Calculations on lanthanum nickel gallium selenide (La2NiGaSe5) [Cmc2_1] with DFT (r2SCAN) yield an elastic constant (C44) of 19.2 GPa, an elastic constant (C55) of 32.0 GPa and an elastic constant (C66) of 37.7 GPa.